Simulation summary

When isolated Al atom on a suspended pristine 1H-WS$_2$ monolayer is calculated with rev-vdW-DF2 on r2SCAN+rVV10 geometries (remark: not checked against measurements), the energy barrier for passing through the monolayer from the landing site is 4.56 eV.
When one hafnium adatom on unsupported graphene with a 555–777 reconstructed divacancy is calculated with r2SCAN+rVV10 (remark: not checked against measurements; assumes that the spin changes freely), the energy barrier for passing through the monolayer from the landing site is 3.47 eV.
We ran r2SCAN+rVV10 on Mo single atom + V_S(top) in free-standing 1H-WS$_2$ monolayer (remark: not checked against measurements; from below, a trap on the path costs more to leave; assumes that the spin changes freely) and found that its penetration barrier from above, relative to the landing site is 4.87 eV and its out-of-plane diffusion barrier across the sheet from the bottom side, from the landing site is 2.46 eV.
When Pt adatom on free-standing graphene with a F-passivated six-atom pore (one ring missing), one F on each of the 6 rim atoms is calculated with HSE06+rVV10 on r2SCAN+rVV10 geometries (remark: not checked against measurements; a trap on the path costs more to leave), the energy barrier for passing through the monolayer from the landing site is 2.31 eV.